Computed values

formula  case  functional  remark  result
SnO2 in non-crystalline form  one He atom, at one cell's bottleneck, in a ring of 5 Sn and 5 O atoms, centred 1.44 Å from the nearest atom of the undisturbed glass, closest contact He to O 1.98 Å  r2SCAN on r2SCAN+rVV10 geometries  not checked against measurements; a learned potential made the glass  barrier to permeation (highest point of the easiest path through the glass, relative to the free gas) 1.75 eV; barrier to diffusion (highest point of the easiest path through the glass, relative to the lowest site) 1.71 eV
Si4O5N2 in non-crystalline form  one Xe atom, at one cell's bottleneck, in a ring of 8 Si, 1 N and 7 O atoms, centred 1.84 Å from the nearest atom of the undisturbed glass, closest contact Xe to O 2.61 Å  PBE0-D3(BJ) on r2SCAN+rVV10 geometries  not checked against measurements; a learned potential made the glass  barrier to permeation (highest point of the easiest path through the glass, relative to the free gas) 4.70 eV; barrier to diffusion (highest point of the easiest path through the glass, relative to the lowest site) 4.47 eV
GeSe2 in non-crystalline form  one N2 molecule, at the bottleneck of one simulation cell, centered 2.4 Å from the nearest atom of the unperturbed glass, shortest guest–host contact N···Se 2.90 Å  rev-vdW-DF2 on r2SCAN+rVV10 geometries  not checked against measurements; a learned potential made the glass; the top is approximate, as no saddle converged  barrier to permeation (highest point of the easiest path through the glass, relative to the free gas) 0.83 eV
La2Si2O7 in non-crystalline form  one Ne atom, at one cell's bottleneck, in a ring of 4 La and 4 O atoms, centred 1.61 Å from the nearest atom of the undisturbed glass, closest contact Ne to O 2.23 Å  r2SCAN on r2SCAN+rVV10 geometries  not checked against measurements; a learned potential made the glass; bonds of the glass change  barrier to permeation (highest point of the easiest path through the glass, relative to the free gas) 1.50 eV; barrier to diffusion (highest point of the easiest path through the glass, relative to the lowest site) 1.25 eV